Simulation summary

## W2TiMoTe8 in P-6m2, -1.5% uniaxial strain along [11-20]
rVV10 results
remark: without LO-TO splitting
highest zone-center phonon frequency: 267 cm⁻¹

## CdZnGa₆ in P4/mmm
DFT-r2SCAN results
remark: without LO-TO splitting
highest zone-center phonon frequency: 151 cm⁻¹

## LaNiAl₃ in I4mm
PET-OMat-S (machine-learned potential) results
remark: without LO-TO splitting
highest zone-center phonon frequency: 305 cm⁻¹

## Zr2Ir3Cd2 in R-3m, -1.2% uniaxial strain along [1-100]
DFT-r2SCAN results
remark: without LO-TO splitting
highest zone-center phonon frequency: 205 cm⁻¹

## HfNi₅ in Cmmm
DFT-HSE06 results
remark: without LO-TO splitting
highest zone-center phonon frequency: 259 cm⁻¹

## Mg3Pt2AuGa3 in P-62m
DFT-PBEsol results
remark: without LO-TO splitting
highest zone-center phonon frequency: 244 cm⁻¹

## TiNiCuSi₂ in I-4m2
DFT-PBEsol results
remark: without LO-TO splitting
highest zone-center phonon frequency: 567 cm⁻¹

## RbLiI₂O₆ in Pm
DFT-HSE06 results
remark: without LO-TO splitting
highest zone-center phonon frequency: 855 cm⁻¹

## BaSrSn₂S₄ in P2/m
PET-OMat-S (machine-learned potential) results
remark: without LO-TO splitting
highest zone-center phonon frequency: 233 cm⁻¹

## B3P2Sb in P3m1, +1% biaxial strain in the (0001) plane
DFT-r2SCAN results
remark: without LO-TO splitting
highest zone-center phonon frequency: 793 cm⁻¹

## Li₂CdGeSe₂Te₂ in Fmm2
PET-OMat-S+D3(BJ) (machine-learned potential) results
remark: without LO-TO splitting
highest zone-center phonon frequency: 413 cm⁻¹

## Mg4IrRhSn2 in P-6m2
DFT-PBEsol results
remark: without LO-TO splitting
highest zone-center phonon frequency: 289 cm⁻¹

## PtNiSi in P42/mmc
GAM results
remark: without LO-TO splitting
highest zone-center phonon frequency: 425 cm⁻¹

## Dion–Jacobson layered perovskite CsSr₂Nb₃O₁₀
r2SCAN+D3(BJ)-ATM results
remark: without LO-TO splitting
highest zone-center phonon frequency: 947 cm⁻¹

## B4N2PAs in P3m1, +2.25% shear strain between [11-20] and [0001]
PET-MAD-S 1.6 (machine-learned potential) results
remark: without LO-TO splitting
highest zone-center phonon frequency: 1007 cm⁻¹

## Sc₃GaO in Pmmm
DFT-PBEsol results
remark: without LO-TO splitting
highest zone-center phonon frequency: 531 cm⁻¹

## PtAl4 in R-3m, on the lattice of NiAl4
DFT-r2SCAN results
remark: without LO-TO splitting
highest zone-center phonon frequency: 410 cm⁻¹

## Mg₄CuGa in I422, (100) biaxial strain, ε = +1.5%
DFT-PBEsol results
remark: without LO-TO splitting
highest zone-center phonon frequency: 269 cm⁻¹

## Cu2CdSnSe3Te in Cm
DFT-PBEsol results
remark: without LO-TO splitting
highest zone-center phonon frequency: 217 cm⁻¹

## La2InGa3Al4 in Amm2, +1.6% uniaxial strain along [001]
DFT-PBEsol results
remark: without LO-TO splitting
highest zone-center phonon frequency: 291 cm⁻¹

## MgSe in P42/mnm, -0.8% biaxial strain in the (100) plane
r2SCAN+D3(BJ) results
remark: without LO-TO splitting
highest zone-center phonon frequency: 324 cm⁻¹

## CaZn₂GeSi in I-4m2
DFT-HSE06 results
remark: without LO-TO splitting
highest zone-center phonon frequency: 248 cm⁻¹

## Hf2V3Pt in R-3m
DFT-PBEsol results
remark: without LO-TO splitting
highest zone-center phonon frequency: 334 cm⁻¹

## PdAuNiSn₂ in P3m1
DFT-PBEsol results
remark: without LO-TO splitting
highest zone-center phonon frequency: 212 cm⁻¹